First-principles data

TASK on r²SCAN geometries predicts that rutile GeO2 (P42/mnm) with Ta on 4.17% of the Ge sites (1.5×10²¹ cm⁻³) (periodic array of neutral dopants, at the undoped r2SCAN lattice, no spin-orbit coupling) (remark: not checked against measurements) has a mean energy of the majority-spin Ta d level in the conduction band (above the valence band edge) of 5.41 eV, a bottom of the majority-spin Ta d level in the conduction band (above the valence band edge) of 5.05 eV, a top of the majority-spin Ta d level in the conduction band (above the valence band edge) of 5.61 eV, a filling of the majority-spin Ta d level in the conduction band of 0.0 % and a share on Ta of the majority-spin Ta d level in the conduction band of 68 %.